According to AM05, Ag2Pt2AlGa (Pm) has a density of electronic states g(E) within roughly 0.4 eV on either side of the Fermi level of 0.260 states/eV per atom.

According to HSE, silver tetracyanoborate (P-43m) has a calculated maximum gap around the Fermi energy of 6.115 eV and a calculated E_LUMO − E_HOMO of 6.115 eV.

According to BEEF-vdW, a neutral missing Se atom (3-fold site) in Ta2SnSe4 (Cm) (simulation box of 35 atoms) has a density of electronic states g(E) within roughly 0.4 eV on either side of the Fermi level of 0.391 states/eV per atom.

At the r²SCAN+SOC level, a neutral missing Se atom (next to 4 Zn) in CdZn3Se2Te2 (R3m) (32-atom supercell, referenced to the pure elements) (remark: doubtful: it includes the strain energy of another functional's geometry) shows an energy of formation of 3.6 eV.